GGA-PBE predicts that InBP2 (No. 160) has an a-axis length of 3.681 Å, a lattice parameter c of 18.91 Å, a theoretical density of 4.210 g/cm³, a ⟨dNN⟩ of 2.136 Å and a minimum distance between any two atoms of 1.943 Å.
GGA-PBEsol gives GaAlAsSb (No. 156) an a-axis length of 4.158 Å, a lattice parameter c of 6.863 Å, a theoretical density of 4.742 g/cm³, a ⟨dNN⟩ of 2.509 Å and a minimum distance between any two atoms of 2.466 Å.